First-principles data

Ir7 Ni2 Rh1 (space group P3m1) was studied in HSE, where its volume equals 13.4 Å³/atom.
Cu3 Nb1 (space group Fm-3m) was studied in GGA-PBEsol, where its density of states within about 0.2 eV of the Fermi level equals 0.370 states/eV per atom and its mean Fermi velocity equals 4.076 10⁵ m/s.
Within r²SCAN, Cr1 Ni2 Rh1 (space group F222) (under biaxial strain of +2.4% in the (001) plane) (remark: doubtful) is found to have a density of states within about 0.4 eV of the Fermi level of 1.201 states/eV per atom, a largest spin moment on one atom of 2.798 μB and a mean in-plane stress, positive in tension of 5.972 GPa.
Within MACE-MPA-0 (machine-learned potential), Lu2 Mg1 O6 Si1 (space group R-3) is found to have a shear modulus (Hill average) of 69.66 GPa, a Young's modulus (Hill average) of 172.8 GPa, an elastic constant C11 of 271.8 GPa, an elastic constant C12 of 88.97 GPa, an elastic constant C13 of 15.64 GPa and an elastic constant C33 of 229.9 GPa.
Within GGA-PBEsol, BiSbSeTe2 (space group C2) is found to have a volume of 30.5 Å³/atom.
Hf3 Mg1 Pt2 (space group P4/mmm) was studied in r²SCAN, where its bulk modulus equals 141 GPa.
S1 Se1 Tl4 (space group C2/m) was studied in r²SCAN+rVV10, where its volume equals 30.7 Å³/atom.
Within PET-MAD-S 1.6 (machine-learned potential), VRu2Ga (space group P42/mmc) is found to have a shear modulus (Hill average) of 94.81 GPa, a Young's modulus (Hill average) of 247.2 GPa, a highest zone-centre vibration of the computed cell of 345.4 cm⁻¹, an energy relative to the Fm-3m order of 86.40 meV/atom, a Poisson's ratio (Hill average) of 0.303 and a longitudinal speed of sound in a polycrystal of 5.807 km/s.
Sr2TcO4 (space group I4/mmm) was studied in OFR2, where its density of states within about 0.2 eV of the Fermi level equals 0.320 states/eV per atom.
Co1 Cr5 (space group Cmmm) was studied in WC (remark: doubtful), where its density of states within about 0.2 eV of the Fermi level equals 0.682 states/eV per atom, its spin polarisation near the Fermi level equals 49.99 % and its largest spin moment on one atom equals 1.213 μB.
Bi2 Se6 Sr3 (space group R-3m) was studied in r²SCAN+D3(BJ), where its mean electron effective mass equals 0.29 m_e.
Cd1 Ge2 Hg3 P8 Si2 (space group C2) was studied in r²SCAN, where its mean distance from the Ge site to its 4 nearest neighbours equals 2.425 Å.
Br4 C1 N2 S3 (space group Pna2_1) (P = 3 GPa) was studied in HISS, where its calculated smallest direct gap equals 2.432 eV and its hole mass (harmonic mean over directions) equals 1.898 m_e.
Within r²SCAN+D3(BJ), Mo4ReS6Te4 (space group R3m) is found to have a volume of 20.5 Å³/atom.
Within GGA-PBEsol, Cd1 Mg4 Se6 Zn1 (space group C2) is found to have a hole mass (harmonic mean over directions) of 0.406 m_e and a median energy of the optical transitions of 4.763 eV.
Be1 Na2 P2 Pb1 (space group P3m1) was studied in HSE, where its calculated smallest direct gap equals 1.182 eV.
Within MN15-L, Cs2NaCrI6 (space group P-3m1) is found to have a largest spin moment on one atom of 3.599 μB.
Ag8 Ni1 (space group I4/mmm) (under biaxial strain of -1.5% in the (001) plane) was studied in MACE-MPA-0 (machine-learned potential), where its energy relative to the unstrained cell equals 1.894 meV/atom and its mean in-plane stress, positive in tension equals -1.236 GPa.
Ge2 Ni1 Pd2 Si1 (space group P-4m2) was studied in MACE-MPA-0 (machine-learned potential), where its volume equals 15.0 Å³/atom.
Ba2 H2 Se1 (space group I4/mmm) (+1.6% axial strain in the [100] direction) was studied in HSE, where its mean electron effective mass equals 0.46 m_e.
Within HSE12, As2 Ba1 Ge1 O8 (space group C2/m) (under biaxial strain of -1.6% in the (001) plane) is found to have an onset of strong absorption (10 per μm) of 7.025 eV, a reflectance at 589 nm of 7.106 %, a refractive index at 589 nm of 1.727, an extinction coefficient at 589 nm of 0.000, a refractive index at 193 nm of 1.997 and an extinction coefficient at 193 nm of 0.050.
As4 Se3 (space group R-3m) was studied in rev-vdW-DF2, where its shear modulus (Hill average) equals 29.24 GPa, its Young's modulus (Hill average) equals 72.66 GPa, its elastic constant C11 equals 114.3 GPa, its elastic constant C12 equals 34.89 GPa, its elastic constant C13 equals 31.61 GPa and its elastic constant C33 equals 45.15 GPa.
ZrPo (space group P63/mmc) (+1% uniaxial strain along [1-100]) was studied in GGA-PBEsol, where its calculated band gap equals 0.00 eV.
Ag1 B1 C4 N4 (space group P-43m) (-0.8% axial strain in the [001] direction) was studied in DD-r²SCANH, where its calculated smallest direct gap equals 8.609 eV.
Within mBJ, HfSn3O8 (space group P2) (at 3 GPa) (remark: doubtful) is found to have a hole mass (harmonic mean over directions) of 2.822 m_e.
Mo2Ga2C (space group P63/mmc) was studied in GGA-PBEsol, where its formation energy equals -0.21 eV/atom.
Nb1 O2 (space group P-6m2) was studied in PBEsol+DMFT, where its largest lasting moment of a d shell in the paramagnet equals 0.313 μB, its largest instantaneous moment of a d shell equals 1.493 μB and its mass enhancement of the quasiparticles equals 1.291.
Within PET-OMat-S (machine-learned potential), Al8PAs5Sb2 (space group R3m) is found to have a bulk modulus of 63 GPa.
Ga4TiO8 (space group C2/m) was studied in r²SCAN, where its hole mass (harmonic mean over directions) equals 3.166 m_e.
Within HSE, AlB2N2P (space group P3m1) (remark: doubtful: it includes the strain energy of another functional's geometry) is found to have a formation energy of -0.67 eV/atom.
Bi1 Ge2 Se3 (space group C2/m) was studied in SCAN+rVV10 (remark: doubtful: it includes the strain energy of another functional's geometry), where its formation energy equals -0.08 eV/atom.
I3 V1 (space group C2/m) was studied in MS2 (remark: doubtful: it includes the strain energy of another functional's geometry), where its formation energy equals -0.80 eV/atom. As measured, I3 V1 (phase not stated) has a formation enthalpy of -64.7 kcal/mol (298 K).